Simulation summary

YGaO3 in R-3c by r2SCAN meta-GGA => gap slope with pressure 61.1 meV/GPa, calculated gap slope with log volume -11.9 eV, calculated least direct gap slope with log volume -11.9 eV, hydrostatic bulk modulus 195 GPa
K2Ge(IO3)6 in R-3 by r2SCAN meta-GGA => gap slope with pressure -47.8 meV/GPa, calculated gap slope with log volume 1.39 eV, calculated least direct gap slope with log volume 1.44 eV, hydrostatic bulk modulus 29.2 GPa
rhombohedral Sr2AgRuO6 in R3, #146 by r2SCAN meta-GGA => gap slope with pressure 22.1 meV/GPa, calculated gap slope with log volume -2.19 eV, calculated least direct gap slope with log volume -2.20 eV, log moment slope with log volume -1.11, hydrostatic bulk modulus 99.1 GPa
monoclinic La2Si3O9 in C2/m, #12 by r2SCAN meta-GGA => gap slope with pressure 26.7 meV/GPa, calculated gap slope with log volume -4.35 eV, calculated least direct gap slope with log volume -4.35 eV, hydrostatic bulk modulus 163 GPa
KCu3Te2 in C2/m by r2SCAN meta-GGA => gap slope with pressure 78.8 meV/GPa, calculated gap slope with log volume -2.60 eV, calculated least direct gap slope with log volume -2.77 eV, hydrostatic bulk modulus 33.0 GPa
orthorhombic BaTb2O4 in Pnma, #62 by r2SCAN meta-GGA (remark: 4f levels left out) => gap slope with pressure 2.2 meV/GPa, calculated gap slope with log volume -0.27 eV, calculated least direct gap slope with log volume -0.27 eV, hydrostatic bulk modulus 123 GPa
monoclinic MnAl2Br2Cl6 in C2/m, #12 by r2SCAN+U+rVV10 => gap slope with pressure -108 meV/GPa, calculated gap slope with log volume 1.02 eV, calculated least direct gap slope with log volume 0.88 eV, log moment slope with log volume 0.01, hydrostatic bulk modulus 9.4 GPa
cubic Ca3NF3 in Pm-3m, #221 by r2SCAN meta-GGA => gap slope with pressure 27.3 meV/GPa, calculated gap slope with log volume -2.24 eV, calculated least direct gap slope with log volume -2.24 eV, hydrostatic bulk modulus 81.8 GPa
Na4Mn2O5 in Fddd by r2SCAN+U => gap slope with pressure 24.0 meV/GPa, calculated gap slope with log volume -2.05 eV, calculated least direct gap slope with log volume -2.06 eV, log moment slope with log volume 0.22, hydrostatic bulk modulus 85.3 GPa
triclinic K2Ni(H2P2O7)2·2H2O in P-1, #2 by r2SCAN+U => gap slope with pressure 1.9 meV/GPa, calculated gap slope with log volume -0.05 eV, calculated least direct gap slope with log volume -0.78 eV, log moment slope with log volume -0.02, hydrostatic bulk modulus 24.7 GPa
tetragonal Cd4AsTe2I in I-42m, #121 by r2SCAN+rVV10 => gap slope with pressure 62.6 meV/GPa, calculated gap slope with log volume -2.44 eV, calculated least direct gap slope with log volume -2.44 eV, hydrostatic bulk modulus 39.0 GPa
monoclinic AlV3O9 in C2/c, #15 by r2SCAN meta-GGA => gap slope with pressure 5.5 meV/GPa, calculated gap slope with log volume -0.27 eV, calculated least direct gap slope with log volume -0.12 eV, hydrostatic bulk modulus 48.3 GPa